neutral Al atom interacting with a neutral Rh atom in vacuum, in the lowest electronic state located; scalar-relativistic r2SCAN; energy of the next electron configuration found above the lowest (0.25 Å apart): 0.94 eV; energy of the next electron configuration found above the lowest (0.3 Å apart): 0.75 eV; energy of the next electron configuration found above the lowest (0.35 Å apart): 0.62 eV; energy of the next electron configuration found above the lowest (0.4 Å apart): 0.19 eV; energy of the next electron configuration found above the lowest (0.45 Å apart): 0.01 eV; energy of the next electron configuration found above the lowest (0.5 Å apart): 0.48 eV
β-Si3N4 (P63/m), Al on Si's site next to a vacancy of N, in its lowest form at each charge; DD-r2SCAN (remark: the supercell may bias an open shell's anisotropy; not checked against measurements); slope of the formation energy with tensile biaxial strain in the (001) plane (charge -1, Fermi level at the valence band top): -33 meV/%; slope of the formation energy with tensile strain under uniaxial stress along [100] (charge -1, Fermi level at the valence band top, minimum over orientations): -114 meV/%; slope of the formation energy with tensile strain under uniaxial stress along [100] (charge -1, Fermi level at the valence band top, maximum over orientations): 46 meV/%
3C-SiC (F-43m), B_Si–Vac_C complex, most favourable atomic arrangement for each defect charge; DD-r2SCAN (remark: not checked against measurements); relaxation volume (charge +1, Fermi level at the valence band top): -6.7 Å³; relaxation volume (charge +1, Fermi level at the conduction band bottom): -7.0 Å³; slope of the formation energy with tensile biaxial strain in the (001) plane (charge +1, Fermi level at the valence band top): 132 meV/%; slope of the formation energy with tensile strain under uniaxial stress along [110] (charge +1, Fermi level at the valence band top, minimum over orientations): 14 meV/%; slope of the formation energy with tensile strain under uniaxial stress along [110] (charge +1, Fermi level at the valence band top, maximum over orientations): 126 meV/%
intermediate of the gas-phase ligand exchange Cu(iPr-amd) + BH3 → CuH + BH2N(C(CH3)(NCH(CH3)2))(CH(CH3)2), singlet, with both the old and the new bonds; iPr-amd: N,N'-diisopropylacetamidinate; ωB97M-V//ωB97X-D3(BJ) (remark: not checked against measurements); enthalpy at 298 K relative to the separated reactants: -252.9 kJ/mol
rhombohedral Sb2Te3 (R-3m), Ru_Sb; r2SCAN+rVV10; Bader charge of the Ru atom (defect charge -1): 0.06 e
an O vacancy with added 2 F near the interface of SiO2 on Si(001) (model 2), 0.2 Å into the amorphous SiO2 from interface 1; DFT (r2SCAN) (remark: one site in one model; not checked against measurements); binding energy (positive if bound) relative to 2 separate atoms of interstitial F 5.4 Å into the amorphous SiO2 (Fermi level at the VBM of Si): 4.48 eV; binding energy (positive if bound) relative to 2 separate atoms of interstitial F 5.4 Å into the amorphous SiO2 (Fermi level at mid-gap of Si): 3.73 eV; binding energy (positive if bound) relative to 2 separate atoms of interstitial F 5.4 Å into the amorphous SiO2 (Fermi level at the CBM of Si): 2.97 eV
reaction of H3PO4(aq) with the silicon nitride model cage Si4(NH)6 that breaks the Si–N bond of Si(OH)-NH at one corner (remaining corners terminated with H), explicit solvation by 3 further H2O, 1 mol dm⁻³ etchant, by an associative mechanism; ωB97M-V/SMD//B3LYP-D4 (remark: this method missed its lab check); Gibbs energy of the reactant complex relative to the separated reactants (25 °C): -13.3 kJ/mol; Gibbs energy of the first transition state relative to the separated reactants (Si-O forms, 25 °C): -2.8 kJ/mol; Gibbs energy of the intermediate relative to the separated reactants (adduct, 25 °C): -25.7 kJ/mol; Gibbs energy of the second transition state relative to the separated reactants (Si-N breaks, 25 °C): -17.0 kJ/mol; Gibbs energy of the product complex relative to the separated reactants (25 °C): -123.5 kJ/mol
the gas-phase dissociative ionization e⁻ + TiCl(OEt) → Ti(OEt)⁺ + Cl + 2 e⁻; B2GP-PLYP-D3(BJ)//ωB97X-D3(BJ) (remark: not checked against measurements); thermochemical threshold energy at 0 K: 11.29 eV
InGaZnO4 (amorphous, bare surface), O atom (in ClMoO2; bonded to Mo) of reacted MoO2Cl2 (split into ClMoO2 (on Ga and O) and Cl (on Zn)), coverage 0.86 × 10¹⁴ cm⁻²; r2SCAN on r2SCAN+rVV10 geometries (remark: one small patch, and a learned potential made the glass; other products may be lower; less sure, as electrons probably drifted into a level that the hole pulls down); Bader charge of O (with the core hole, counting its charge): -0.46 e; adsorbate's gain of Bader electrons with the core hole (which overstates the charge transfer): 0.40
a free-standing (101) film of 6 cation layers cut from rutile (P42/mnm) TiO2, 2×1 cell, with 2 × (O replaced by 2 F) on each face per 50 Å² cell; r2SCAN+rVV10 (remark: not checked against measurements); spacing between cation layers 1 and 2 (counted from the surface, mean of both faces): 2.457 Å; spacing between cation layers 2 and 3 (counted from the surface, mean of both faces): 2.518 Å; spacing between cation layers 3 and 4 (counted from the surface, mean of both faces): 2.452 Å
baddeleyite-type HfO2, S_O–Sr_Hf complex, charge +4, at a 3-fold site of O, C1 symmetry, local vibrational mode: the 3rd highest of 3, mainly a stretch of O-S; DFT (r2SCAN) (remark: its lab check passed, but had no case like this; may lie within the host's longitudinal optical band); isotope shift of the harmonic wavenumber (³⁴S in place of ³²S at the defect's S): -8.7 cm-1; isotope shift of the harmonic wavenumber (¹⁸O in place of ¹⁶O at an O 1.56 Å from the defect's S): -26.0 cm-1
an interstitial N2 molecule in amorphous In-Ga-Zn oxide (In:Ga:Zn = 3:1:1), charge 0, as an N2 molecule, with N bonded to Zn at 2.47 Å, and N bonded to no metal; DFT (r2SCAN) (remark: a learned potential made the glass); N-N bond length: 1.096 Å; highest harmonic wavenumber of the defect's atoms, with the host held: 2360 cm-1; mean Bader charge of that N: -0.06 e
5-atom In cluster on hydroxylated α-Al2O3(0001), with 15.3 bridging OH per nm², lowest-energy flat-lying configuration; r2SCAN+rVV10 (remark: the flat form isn't level); shortest In-In distance within the cluster: 2.85 Å; shortest distance to a surface O atom: 2.46 Å; net Bader charge on the cluster: 0.23 e; net Hirshfeld spin moment on the cluster: 0.9 μB; adhesion energy against the free cluster frozen in this shape (positive if bound): 2.01 eV
one Co atom on free-standing monolayer 1T-SnS2 with one S vacancy in the upper face; RPBE on r2SCAN+rVV10 geometries (remark: the same calculation in r2SCAN+rVV10 missed its lab check); binding energy (at its deepest site, against the free atom, positive if bound): 4.36 eV; energy relative to the free atom (at the transition state for passing through): -1.91 eV; energy relative to an adatom on the pristine sheet (at its deepest site): -0.72 eV; energy relative to an adatom on the pristine sheet (at the transition state for passing through): 1.73 eV
otherwise H-covered Si(001) with a (2×1) reconstruction, reaction GaCl3(g) → GaCl2* + Cl* (dissociative adsorption) at the two atoms of one dimer (bare Si and bare Si), 2.36 nm² surface cell; r2SCAN+rVV10 (remark: this method missed its lab check on barriers; a lower path may exist; no saddle was found); activation barrier (from the start of the path): 0.00 eV
adsorbed CF4 on Cu(111); rev-vdW-DF2 (remark: this method missed its lab check on binding energies); harmonic free energy of adsorption at 10 Pa (200 °C): 0.91 eV; harmonic free energy of adsorption at 10 Pa (300 °C): 1.11 eV; harmonic free energy of adsorption at 10 Pa (400 °C): 1.31 eV
(101) surface of α-cristobalite SiO2 with 4.9 OCH3 groups per nm², band of the symmetric C-H stretch of CH3 bonded to O (8 modes per cell), cell area 1.6 nm²; r2SCAN+rVV10 (remark: such values missed their lab check in r2SCAN+rVV10); harmonic wavenumber of the band's lowest mode: 2995 cm-1; harmonic wavenumber of the band's highest mode: 3005 cm-1
Al2Ti (Cmmm), off-stoichiometric with 0.2 at% extra Ti, axes chosen so that a < b; r2SCAN + dilute-defect thermodynamics (remark: this method missed its lab check on diffusion in compounds; uses lower magnetic states in which it wasn't relaxed); effective activation energy at 300 °C of diffusion by the Ti vacancy, formation plus migration (along a): 4.59 eV; effective activation energy at 300 °C of diffusion by the Al antisite-vacancy pair, formation plus migration (along a): 6.68 eV; effective activation energy at 300 °C of diffusion by the Ti antisite-vacancy pair, formation plus migration (along a): 2.58 eV
electron-induced ion-pair dissociation of gaseous InF3(C2H4) into C2H4⁺ and InF3⁻; B2GP-PLYP-D3(BJ)//ωB97X-D3(BJ) (remark: not checked against measurements); thermochemical threshold energy at 0 K: 8.57 eV
uncovered (0001) face of ruthenium, surface Ru atom (bonded to 9 Ru, and to F of the adsorbate; level with the adsorbate-free surface's top heavy atom; one of 8 alike) beside the adsorbed product of the step WF5* → WF4* + F* (earlier: WF6 dissociates at its bond to F), coverage 0.99 × 10¹⁴ cm⁻²; r2SCAN on r2SCAN+rVV10 geometries (remark: the product may have lower forms); Bader charge of Ru (ground state): 0.12 e; Bader charge of Ru (with the core hole, counting its charge): -0.16 e; range of the initial-state Ru 3d5/2 shifts over the like atoms (highest less lowest): 0.06 eV
gas-phase silylation Ru(MeCp)2 + SiH4 → Ru(MeCp)(SiH3) + MeCpH, MeCpH: 1-methylcyclopentadiene; r2SCAN-D4//ωB97X-D3(BJ) (remark: not checked against measurements); transition-state enthalpy at 298 K (relative to the separated reactants, singlet path, step 1 of 2): 136.9 kJ/mol
the reaction cyclo[C(CH2CH3)(SiI)CHCHCHCH]* → cyclo[C(CH2CH3)(Si)CHCHCHCH]* + I* on Si-terminated IrSi(011) (axes b < a < c); r2SCAN+rVV10//rev-vdW-DF2 (remark: not checked against measurements); reaction energy (each species adsorbed separately): 0.19 eV
trivalent silicon defect bonded to three oxygen atoms near the interface of SiO2 on the polar faces of 4H-SiC, 4.6 Å into the amorphous SiO2 from interface 1, the Si face, (0001), of 4H-SiC against SiO2, total charge 0, reaction: Si• + HF → Si-F + H; HSE06 + transition-state theory with a kT/h prefactor (remark: one path at one site in one model; the released atom ends up bonded, not free; an end point may not be fully relaxed; more than one step, with one saddle converged; the reactants have a lower arrangement; not checked against measurements); log10 of the zero-point-corrected forward rate per second (at 125 °C): 3.2; log10 of the zero-point-corrected forward rate per second (at 400 °C): 7.4
δ-ZnCl2(100), reaction Zn(C2H5)* + Cl* → Zn vacancy + ZnCl(C2H5)(g) at a top Zn atom (originally bonded to 4 Cl), 1.82 nm² cell; rev-vdW-DF2//r2SCAN+rVV10 (remark: not checked against measurements); desorption energy of the etch product: 1.46 eV